DFT results

the reaction Hf(N(CH3)2)4(g) + 1/3 Si3H8(g) → HfSi(s) + 4 CH3NCH2(g) + 10/3 H2(g)
functional: rev-vdW-DF2
remark: this method missed its lab check, putting depositions too far uphill
electronic reaction energy: 4.82 eV
reaction free energy with each gas at 1 bar (200 °C): 0.34 eV
reaction free energy with each gas at 1 bar (300 °C): -0.44 eV
reaction free energy with each gas at 1 bar (400 °C): -1.23 eV

TiBr4(g) + 2 SiHCl3(g) + 4 H2(g) → TiSi2(s) + 4 HBr(g) + 6 HCl(g)
functional: r2SCAN+rVV10//rev-vdW-DF2
remark: this method missed its lab check, putting depositions too far uphill
electronic reaction energy: 8.21 eV
reaction free energy with each gas at 1 bar (200 °C): 6.12 eV
reaction free energy with each gas at 1 bar (300 °C): 5.71 eV
reaction free energy with each gas at 1 bar (400 °C): 5.29 eV

reaction Mo(N(CH3)2)4(g) → Mo(s) + 8/3 CH3NCH2(g) + 2/3 N2(g) + 8/3 CH4(g)
functional: r2SCAN+rVV10//rev-vdW-DF2
remark: this method missed its lab check, putting depositions too far uphill
electronic reaction energy: 0.40 eV
reaction free energy with each gas at 1 bar (200 °C): -3.54 eV
reaction free energy with each gas at 1 bar (300 °C): -4.28 eV
reaction free energy with each gas at 1 bar (400 °C): -5.01 eV

reaction Co(EtCp)2(g) + 14 O2(g) → Co(s) + 14 CO2(g) + 9 H2(g)
functional: rev-vdW-DF2
remark: this method missed its lab check, putting depositions too far uphill
electronic reaction energy: -54.68 eV
reaction free energy with each gas at 1 bar (200 °C): -60.09 eV
reaction free energy with each gas at 1 bar (300 °C): -60.96 eV
reaction free energy with each gas at 1 bar (400 °C): -61.86 eV

reaction 2/3 Rh(s) + Rh(hfac)(CO)2(g) → 5/3 RhF3(s) + 5 C(s) + 2 CO2(g) + HF(g), hfac: hexafluoroacetylacetonate
functional: optB88-vdW//rev-vdW-DF2
remark: this method missed its lab check, putting depositions too far uphill
electronic reaction energy: -2.96 eV
reaction free energy with each gas at 1 bar (200 °C): -3.85 eV
reaction free energy with each gas at 1 bar (300 °C): -4.02 eV
reaction free energy with each gas at 1 bar (400 °C): -4.18 eV

net deposition reaction WBr5 (g) + 5⁄2 H2O (g) -> W (s) + 5⁄4 O2 (g) + 5 HBr (g)
functional: RPBE//rev-vdW-DF2
remark: this method missed its lab check, putting depositions too far uphill
electronic reaction energy: 6.66 eV
reaction free energy with each gas at 1 bar (200 °C): 4.45 eV
reaction free energy with each gas at 1 bar (300 °C): 4.10 eV
reaction free energy with each gas at 1 bar (400 °C): 3.76 eV

reaction Ru(CH2CHCHCH2)(PhEt)(g) + 4 HCHO(g) → Ru(s) + 6 C2H2(g) + 4 CO(g) + 6 H2(g), PhEt: ethylbenzene
functional: optB88-vdW//rev-vdW-DF2
remark: this method missed its lab check, putting depositions too far uphill
electronic reaction energy: 15.02 eV
reaction free energy with each gas at 1 bar (200 °C): 5.70 eV
reaction free energy with each gas at 1 bar (300 °C): 4.10 eV
reaction free energy with each gas at 1 bar (400 °C): 2.48 eV

reaction 5 Ni2Al3(s) + Ni(iPr-dad)2(g) → 11 NiAl(s) + 4 AlN(s) + 8 C(s) + 8 CH4(g), iPr-dad: 1,4-diisopropyl-1,4-diazabutadiene
functional: r2SCAN+rVV10//rev-vdW-DF2
remark: this method missed its lab check, putting depositions too far uphill
electronic reaction energy: -17.01 eV
reaction free energy with each gas at 1 bar (200 °C): -22.01 eV
reaction free energy with each gas at 1 bar (300 °C): -22.91 eV
reaction free energy with each gas at 1 bar (400 °C): -23.77 eV

the reaction Rh(CH2CHCH2)(CO)2(g) + 8 H2O(g) → Rh(s) + 5 CO2(g) + 21/2 H2(g)
functional: rev-vdW-DF2
remark: this method missed its lab check, putting depositions too far uphill
electronic reaction energy: 2.24 eV
reaction free energy with each gas at 1 bar (200 °C): -2.56 eV
reaction free energy with each gas at 1 bar (300 °C): -3.19 eV
reaction free energy with each gas at 1 bar (400 °C): -3.84 eV

reaction 5 Mo(N(CH3)2)4(g) + 3 SiH3CH3(g) → Mo5Si3(s) + 20 CH3NCH2(g) + 13 H2(g) + 3 CH4(g)
functional: optB88-vdW//rev-vdW-DF2
remark: this method missed its lab check, putting depositions too far uphill
electronic reaction energy: 13.09 eV
reaction free energy with each gas at 1 bar (200 °C): -9.07 eV
reaction free energy with each gas at 1 bar (300 °C): -12.99 eV
reaction free energy with each gas at 1 bar (400 °C): -16.93 eV

the reaction Pt(acac)2(g) + 6 O2(g) → Pt(s) + 6 CO2(g) + 4 CO(g) + 7 H2(g), acac: acetylacetonate
functional: rev-vdW-DF2
remark: this method missed its lab check, putting depositions too far uphill
electronic reaction energy: -18.45 eV
reaction free energy with each gas at 1 bar (200 °C): -26.21 eV
reaction free energy with each gas at 1 bar (300 °C): -27.52 eV
reaction free energy with each gas at 1 bar (400 °C): -28.84 eV

the reaction Cu(P(CH3)3)Cp(g) + 23/2 O3(g) → Cu(s) + P(CH3)3(g) + 4 CO2(g) + CO(g) + 23/2 O2(g) + 5/2 H2O(g)
functional: r2SCAN+rVV10//rev-vdW-DF2
remark: this method missed its lab check, putting depositions too far uphill
electronic reaction energy: -44.03 eV
reaction free energy with each gas at 1 bar (200 °C): -49.03 eV
reaction free energy with each gas at 1 bar (300 °C): -50.10 eV
reaction free energy with each gas at 1 bar (400 °C): -51.14 eV